## Nb₂ThGe₂C (No. 123)
r2SCAN+rVV10 results
frequency of ⁹³Nb's highest NQR line: 23.53 MHz